Computed values

Compound & Space group & System & Functional & Remark & Result \\
\hline
rhombohedral GaAlO$_{3}$ & R3m, No. 160 & 2D sheet, 2 layers thick & rev-vdW-DF2 & - & ⟨d$_{NN}$⟩ 1.835 angstrom; geometric thickness (center to center of the outermost atoms) 11.35 angstrom; average layer spacing d$_{avg}$ 6.933 angstrom \\
trigonal ordered AlP$_{0.5}$As$_{0.5}$ & P3m1, No. 156 & (11$\bar{2}$0) surface plane, 9.9 Å thick film & vdW-DF-C09 & - & conduction band minimum below the vacuum level 3.81 eV \\
orthorhombic ordered MoSe$_{0.5}$Te$_{1.5}$ & Pmn2$_{1}$, No. 31 & 2D sheet, 2 layers thick & vdW-DF-C09 & doubtful & valence band maximum below the vacuum level 4.62 eV \\
orthorhombic Fe$_{3}$CoPd$_{4}$Ni$_{4}$ & Pmm2, No. 25 & - & DFT-PBEsol & - & unit-cell parameter a 3.623 angstrom; unit-cell parameter b 3.632 angstrom; c-axis lattice parameter 11.10 angstrom \\